## polar orthorhombic (Pca21) ZrO2 with Sn on 6.25% of the cation sites, (001) film at +2% biaxial strain, one quasi-random Zr30Sn2O64 cell, uniform polarization reversal with the polar and spacer layers swapping roles
LDA results
remark: not checked against measurements
ΔE_sw (switching barrier): 18.2 meV per formula unit
end-point energy difference of the switching path (final minus initial) at fixed dopant arrangement: 0.0 meV per formula unit
switched charge density along c divided by two (P_s): 46.9 μC cm⁻²

## polar orthorhombic (Pca21) HfO2 with Sn on 6.25% of the cation sites, (111) film at 0% biaxial strain, one quasi-random Hf30Sn2O64 cell, uniform polarization reversal through the tetragonal structure
HSE06 on r2SCAN+rVV10 geometries results
remark: not checked against measurements
ΔE_sw (switching barrier): 73.5 meV per formula unit

## Ti-doped wurtzite Zn0.67Mg0.33O with Ti on 4.17% of cation sites and charge-compensating vacancies on 4.17% of cation sites, 0 GPa, one Zn28Mg16Ti2O48 quasirandom supercell, lowest of the unconstrained ferroelectric switching paths found, 48 formula units
HSE06 on r2SCAN+rVV10 geometries results
remark: not checked against measurements
ΔE_sw (switching barrier): 14.8 meV per formula unit

## Hf-doped wurtzite Al0.75Sc0.25N with Hf on 6.25% of cation sites and charge-compensating vacancies on 2.08% of cation sites, (0001) film, +1% biaxial strain, one Al32Sc12Hf3N48 SQS, lowest-barrier unconstrained switching path found, 48 f.u.
LDA results
remark: not checked against measurements
ΔE_sw (switching barrier): 38.1 meV per formula unit

## polar orthorhombic (Pca21) Hf0.75Zr0.25O2 with Ge on 3.12% of the cation sites, stress-free, one quasi-random Hf23Zr8GeO64 cell, lowest unconstrained path found for polarization reversal in 32 formula units
HSE06 on r2SCAN+rVV10 geometries results
remark: not checked against measurements
ΔE_sw (switching barrier): 35.8 meV per formula unit

## polar orthorhombic (Pca21) HfO2 with Al on 6.25% of the cation sites and V on 6.25% of the cation sites, stress-free, one quasi-random Hf28Al2V2O64 cell, uniform polarization reversal through the tetragonal structure
PBEsol results
remark: not checked against measurements; the tetragonal structure is distorted
ΔE_sw (switching barrier): 29.1 meV per formula unit
end-point energy difference of the switching path (final minus initial) at fixed dopant arrangement: 11.6 meV per formula unit
switched charge density along c divided by two (P_s): 36.2 μC cm⁻²

## In/La co-substituted wurtzite AlN with cation-site fractions of 4.17% In and 4.17% La, 0 GPa, one Al44In2La2N48 quasirandom supercell, lowest of the unconstrained ferroelectric switching paths found, 48 formula units
HSE06 on r2SCAN+rVV10 geometries results
remark: not checked against measurements
ΔE_sw (switching barrier): 76.9 meV per formula unit

## Al,H-codoped polar orthorhombic Hf0.5Zr0.5O2 (Pca2₁) with Al on 3.12% of cation sites and H on 1.56% of anion sites, stress-free, one Zr16Hf15AlO63H SQS, homogeneous ferroelectric reversal, oxygen shifting across the cation planes via the Pbcm phase
r2SCAN+rVV10 results
remark: not checked against measurements
ΔE_sw (switching barrier): 147.3 meV per formula unit
end-point energy difference of the switching path (final minus initial) at fixed dopant arrangement: 18.3 meV per formula unit
switched charge density along c divided by two (P_s): 69.9 μC cm⁻²

## polar Pca2₁ phase of Hf0.5Zr0.5O2 with 12.5 cat.% Ti, (001) film, +2% biaxial strain, one Hf14Zr14Ti4O64 SQS, lowest-barrier unconstrained switching path found, 32 f.u.
LDA results
remark: not checked against measurements; the path passes a structure below both polar states; its saddle is one of uniform reversal
ΔE_sw (switching barrier): 3.3 meV per formula unit

## In/Lu co-substituted wurtzite AlN with cation-site fractions of 8.33% In and 8.33% Lu, stress-free, one Al40In4Lu4N48 SQS, homogeneous ferroelectric reversal along the path through the layered-hexagonal nonpolar reference
r2SCAN results
remark: not checked against measurements
ΔE_sw (switching barrier): 262.8 meV per formula unit
end-point energy difference of the switching path (final minus initial) at fixed dopant arrangement: 4.5 meV per formula unit
switched charge density along c divided by two (P_s): 126.3 μC cm⁻²

## column-ordered wurtzite AlN with dopants occupying complete c-axis columns (Mg on 12.5% and Hf on 12.5% of all cation sites), stress-free conditions, Al36Mg6Hf6N48 computational cell, concerted polarization reversal of the whole cell via the layered hexagonal geometry
HSE06 on r2SCAN+rVV10 geometries results
remark: not checked against measurements
ΔE_sw (switching barrier): 143.9 meV per formula unit

## polar orthorhombic (Pca21) HfO2 with La on 6.25% of the cation sites and compensating vacancies on 1.56% of the O sites, biaxially strained (-1%) (111) film, single Hf30La2O63 SQS, coherent polarization reversal by exchange of the polar and nonpolar spacer layers
PBEsol results
remark: not checked against measurements
ΔE_sw (switching barrier): 62.7 meV per formula unit
end-point energy difference of the switching path (final minus initial) at fixed dopant arrangement: 29.8 meV per formula unit
switched charge density along c divided by two (P_s): 50.6 μC cm⁻²

## wurtzite GaN alloyed with Gd at 33.3% of the cation sites, (0001) film, -1% biaxial strain, one Ga32Gd16N48 SQS, lowest-barrier unconstrained switching path found, 48 f.u.
HSE06 on r2SCAN+rVV10 geometries results
remark: not checked against measurements; may be too low
ΔE_sw (switching barrier): 41.8 meV per formula unit

## polar Pca2₁ phase of Hf0.5Zr0.5O2 with 6.25 cat.% Sn, biaxially strained (0%) (001) film, single Hf15Zr15Sn2O64 SQS, coherent polarization reversal by exchange of the polar and nonpolar spacer layers
LDA results
remark: not checked against measurements
ΔE_sw (switching barrier): 56.4 meV per formula unit
end-point energy difference of the switching path (final minus initial) at fixed dopant arrangement: 0.1 meV per formula unit
switched charge density along c divided by two (P_s): 55.3 μC cm⁻²

## Ba,Mo-codoped polar orthorhombic HfO2 (Pca2₁) with 3.12% Ba and 3.12% Mo on the cation sites, unstressed, a single quasi-random Hf30BaMoO64 supercell, uniform P reversal in which polar and spacer layers trade places
r2SCAN results
remark: not checked against measurements
ΔE_sw (switching barrier): 43.3 meV per formula unit
end-point energy difference of the switching path (final minus initial) at fixed dopant arrangement: 2.6 meV per formula unit
switched charge density along c divided by two (P_s): 49.6 μC cm⁻²

## wurtzite Al0.75Sc0.25N with Si on 8.33% of the cation sites and C on 8.33% of the anion sites, stress-free, one quasi-random Al32Sc12Si4C4N44 cell, lowest unconstrained path found for polarization reversal in 48 formula units
PBEsol results
remark: not checked against measurements
ΔE_sw (switching barrier): 80.5 meV per formula unit